Computed values

According to hybrid DFT (HSE06), the complex formed by a vacant O site and a vacant O site in monoclinic HfO2 (P21/c, #14) (charge -3, spin 1/2, on the O site with 4 Hf at a mean 2.20 Å and the O site with 4 Hf at a mean 2.20 Å, about Ci symmetry, nucleus: O with 4 Hf at 2.12 to 2.28 Å, 2.28 Å from the atom with the most spin, mean of 2 alike) has an isotropic ¹⁷O hyperfine coupling a of -3.78 MHz, an axial ¹⁷O hyperfine coupling b (A∥ = a + 2b) of -1.99 MHz, a quadrupole coupling eQVzz/h of ¹⁷O of 0.52 MHz, a field-gradient asymmetry η of 0.67, a net spin on the atom (in its Voronoi cell) of 0.028 electrons and a net p spin on the atom (in its PAW sphere) of 0.005 electrons.

According to scalar-relativistic LDA, the Br + Nb system (two neutral atoms in free space) (energies in the center-of-mass system, collision at zero impact parameter, lowest state found) (remark: not checked against measurements) has a distance of closest approach (at 1 eV) of 1.798 Å, a distance of closest approach (at 3 eV) of 1.736 Å, a distance of closest approach (at 10 eV) of 1.598 Å, a distance of closest approach (at 30 eV) of 1.401 Å, a distance of closest approach (at 100 eV) of 1.134 Å and a distance of closest approach (at 300 eV) of 0.877 Å.

At the rev-vdW-DF2 level, MoO2Cl2 on Si-terminated tetragonal MoSi2(112) with 16.9 preadsorbed Si atoms/nm² (slab area 1.24 × 10⁻¹⁴ cm² per cell) (remark: this method missed its lab check on clean surfaces; the surface itself rearranges; the layer rearranges into a lower form than its reference; the layer has a lower arrangement that the search missed) shows an adsorption energy (negative if bound) of -2.29 eV.

At the DFT (LDA) level, rutile-phase TiO2 containing 2 Al in place of Ti and 1 vacant O site per 8 formula units (pseudomorphic (110) film on MoO2, lowest-energy arrangement identified, space group P1, parent rutile axes, a ≤ b, single-domain constant-strain response at 0 K) (remark: the same calculation in r2SCAN+rVV10 missed its lab check; the cell is polar, so this may be a frozen ferroelectric's response; r2SCAN+rVV10 missed a lab check of how strain shifts anatase's soft mode; undoped rutile TiO2 comes out much too soft) shows a polarization induced by 1 MV/cm (normal to the film, in the softer sense) of 6.11 μC/cm² and an energy density stored at 1 MV/cm (normal to the film, in the softer sense) of 3.19 J/cm³.